Simulation summary

We ran DFT-PBEsol on InGa3Al2N6 in P-4m2 (-2.25% biaxial strain in the (110) plane) and found that its computed bandgap energy is 1.44 eV.
We ran DFT-r2SCAN on YNi₄B in P6/mmm, #191 (ε_biax = +2.4% in the (10-10) plane) and found that its lattice parameter c is 7.048 Å, its ρ_calc is 7.388 g/cm³, its average nearest-neighbour interatomic distance is 2.245 Å, its minimum distance from B to its nearest neighbors is 2.028 Å, its longest B bond length in the first coordination shell is 2.057 Å and its ε⊥ (normal to the (10-10) plane) is -1.786 %.
When RhCo₇ in Fmmm, #69 is calculated with vdW-DF-cx, the volume is 11.0 Å³ per atom.
When HfZrN₂ in P4/mmm, #123 is calculated with WC+SOC, the computed bandgap energy is 0.00 eV.
When SrFe₂ZrO₆ in P4/mmm, #123 (under an applied pressure of 12 GPa) is calculated with AM05, the computed bandgap energy is 0.00 eV.
When a two-dimensional (2D) nanosheet of titanium diselenide is calculated with DFT-PBEsol, the DOS within ~0.2 eV of EF is 0.308 states/eV per atom and the mean 2D Young's modulus is 61.73 N/m.
We ran SevenNet-0 (machine-learned potential) on Ta₄NiAl₁₁ in C222, #21 and found that its minimum optical phonon frequency ω_min at the Γ point (imaginary modes negative) is 10.69 cm⁻¹.
We ran MACE-MPA-0 (machine-learned potential) on AsTaSe₄ in Cmmm, #65 (remark: without LO-TO splitting) and found that its highest phonon wavenumber at q = 0 (without LO–TO splitting) is 207 cm⁻¹.
We ran DFT-PBEsol on CaMnB₄C₄ in P4/m, #83 and found that its ρ_calc is 3.192 g/cm³, its average nearest-neighbour interatomic distance is 1.736 Å, its cell length a is 5.304 Å, its lattice parameter c is 3.445 Å and its average distance from the Mn site to its 16 nearest neighbors is 2.647 Å.
We ran DFT-PBEsol on Cu4In3AlO8 in C2/m and found that its cell length a is 11.61 Å, its b is 3.181 Å, its lattice parameter c is 11.18 Å, its ρ_calc is 6.135 g/cm³, its average nearest-neighbour interatomic distance is 1.898 Å and its cell angle beta (conventional cell) is 98.62 deg.
We ran MACE-MPA-0 (machine-learned potential) on InGa₂As₃ in Imm2, #44 and found that its heat of formation is -0.30 eV per atom.
We ran rev-vdW-DF2 on BiFeO3 in P4mm (+0.8% biaxial strain in the (001) plane) and found that its ε⊥ (normal to the (001) plane) is -1.035 %.